Computed values

PbFBr (space group Cmcm) | rVV10 | bulk modulus B 23 GPa
Cr3PtAu4 (space group P2/m), [100] axis strained uniaxially by -1.2% | PBEsol+DMFT | largest long-lived d-shell local moment in the paramagnetic state 4.327 Bohr magnetons | maximum equal-time d-shell moment 4.412 Bohr magnetons
AsNS2Cl6 (space group Immm), on the lattice of SbNS2Cl6 | rev-vdW-DF2 | hole conductivity effective mass (directional harmonic mean) 1.424 m_e
Hf4NbFe5 (space group P4/mmm), spins ferromagnetic | GGA-PBEsol | volume 14.6 Å³/atom
yttrium oxytelluride (space group I4/mmm), +1% biaxial strain parallel to (110) | optB88-vdW | hole conductivity effective mass (directional harmonic mean) 0.445 m_e | strain-induced change in total energy 2.003 meV atom⁻¹ | direction-averaged in-plane stress σ_ip (positive for tension) 1.637 GPa
Cs4CrGeBr12 (space group R-3m), [0001] axis strained uniaxially by -1.5% | GGA-PBEsol | a 7.503 Å | unit-cell edge length c 36.12 Å | ρ 4.568 g cm⁻³ | mean distance to the closest neighbouring atom 2.744 Å | minimum first-shell coordination distance d_min of Cr 2.454 Å | maximum first-shell bond length around chromium 2.454 Å
YAuCu4 (space group F-43m) | GGA-PBEsol | bulk modulus B 137 GPa
ZrTiFe2Ir2Ga2 (space group P-4m2) | GGA-PBEsol | volume 13.8 Å³/atom
Ge2SnSiO8 (space group Imm2) | r²SCAN | formation enthalpy -2.06 eV/atom
Cd3In (space group Pm-3m), +1.6% biaxial strain in the (001) plane | r²SCAN | volume 23.1 Å³/atom
Ba2Ca2Sb2Se (space group I4/mmm) | WC | conduction-band effective mass 0.21 m_e
Ag2CuInS4 (space group I-42m), +1.6% biaxial strain parallel to (001) | r²SCAN | a 5.548 Å | unit-cell edge length c 11.48 Å | ρ 4.907 g cm⁻³ | mean distance to the closest neighbouring atom 2.351 Å | minimum first-shell coordination distance d_min of Ag 2.491 Å | maximum first-shell bond length around silver 2.491 Å
Ga2In4AsSb5 (space group Pmm2) | MACE-MPA-0 (machine-learned potential) | softest optical mode frequency at q = 0 (negative if unstable) 32.92 cm⁻¹
Zr2VNi4Si4 (space group Imm2) | SOGGA | total magnetic moment per atom 0.08 Bohr magnetons per atom
Y2Cr2C3 (space group C2/m) | AM05 (remark: doubtful: it includes the strain energy of another functional's geometry) | formation enthalpy -0.38 eV/atom
MgCd2HgS4 (space group I-42m), [100] axis strained uniaxially by +1.6% | vdW-DF3-opt2 | theoretical energy gap 1.02 eV
IrSiP (space group Pmn21) | r²SCAN | a 2.867 Å | unit-cell parameter b 5.289 Å | unit-cell edge length c 6.017 Å | ρ 9.146 g cm⁻³ | mean distance to the closest neighbouring atom 2.322 Å | minimum first-shell coordination distance d_min of Si 2.297 Å
CsAlAsH (space group P3m1), +1.6% biaxial strain in the (0001) plane | LDA | conduction-band effective mass 0.17 m_e
DyCu2Ga2 (space group I4/mmm) | GGA-PBEsol | total magnetic moment per atom 0.97 Bohr magnetons per atom
Mn2Ir3Ge (space group P63/mmc) | LDA (remark: not the ground state) | total magnetic moment per atom 1.39 Bohr magnetons per atom
Au2AsPO8 (space group P-4) | HSE06 (remark: doubtful: it includes the strain energy of another functional's geometry) | formation enthalpy -0.97 eV/atom
Pd6Ni (space group C2/m) | MACE-MPA-0 (machine-learned potential) | bulk modulus B 152 GPa
Sr2Mg2SiGe (space group P21/m) | OFR2 | N(E) within ~0.4 eV of E_F 0.118 states/eV per atom
LiZrRhGe (space group F-43m) | PET-OMAD-S (machine-learned potential) | shear modulus (VRH average) 55.81 GPa | E_VRH 147.8 GPa | C11 179.8 GPa | C12 120.6 GPa | C44 85.25 GPa | ν (Hill average) 0.324